Calculated properties

We ran DFT (r2SCAN) on AgF$_{6}$HgIn (P4$_{2}$nm, #102) and found that its electron mass m* in the basal (ab) plane is 0.47 m_e and its m$_{e}$*[001] is 0.45 m_e.
When In$_{2}$Li$_{3}$O$_{6}$Pd (C2/m, #12) is calculated with DFT (r2SCAN), the electron effective mass m$_{e}$* at 4° from a is 1.6 m_e, the electron effective mass along a direction 4° from the reciprocal axis c* is 2.5 m_e and the conduction-band effective mass along b is 3.1 m_e.
We ran r2SCAN+rVV10 on C$_{8}$H$_{6}$Cl$_{2}$LiN$_{2}$O$_{5}$ (P$\bar{1}$, #2) and found that its electron effective mass m$_{e}$* at 9° from a is 50 m_e.
We ran r2SCAN+U on K$_{3}$O$_{8}$TiV$_{2}$ (C2/m, #12) and found that its conduction-band effective mass along b is 0.83 m_e, its effective electron mass at 6° to the a* axis is 1.9 m_e and its electron effective mass m$_{e}$* at 6° from c is 3.9 m_e.
We ran r2SCAN+rVV10 on Bi$_{2}$CuS$_{3}$ (P$\bar{1}$, #2) and found that its effective mass of electrons at an angle of 10° to the crystallographic b axis is 0.32 m_e, its effective electron mass at 17° to the a* axis is 0.79 m_e and its electron effective mass along a direction 9° from the reciprocal axis c* is 5.9 m_e.
When ordered Nd$_{2}$Zr$_{1.5}$Ti$_{0.5}$O$_{7}$ (R$\bar{3}$m, #166) is calculated with DFT (r2SCAN), the electron mass m* in the basal (ab) plane is 3.7 m_e and the m$_{e}$*[001] is 2.7 m_e.
We ran r2SCAN+U on La5Ti4O15 (P21/c) and found that its conduction-band effective mass along b is 4.0 m_e and its m$_{e}$*[100] is 6.0 m_e.
We ran r2SCAN+U on KVOF3 (C2/m) and found that its conduction-band effective mass along b is 5.3 m_e.
We ran DFT (r2SCAN) on kesterite Cu$_{2}$GeSe$_{4}$Zn and found that its electron mass m* in the basal (ab) plane is 0.084 m_e and its m$_{e}$*[001] is 0.074 m_e.
When C$_{16}$H$_{12}$N$_{2}$S$_{3}$ (P$\bar{1}$, #2) is calculated with r2SCAN+rVV10, the electron effective mass along a direction 10° from [101] is 6.1 m_e and the electron effective mass m* along a direction tilted 14° from the reciprocal axis b* is 15 m_e.
When AgBr$_{6}$NaPb$_{2}$ (R3, #146) is calculated with r2SCAN+rVV10, the electron mass m* in the basal (ab) plane is 1.1 m_e and the m$_{e}$*[001] is 0.97 m_e.
We ran DFT (r2SCAN) on Mo$_{4}$Na$_{2}$O$_{13}$ (P$\bar{1}$, #2) and found that its m$_{e}$*[100] is 0.71 m_e and its effective mass of electrons at an angle of 8° to the crystallographic b axis is 7.8 m_e.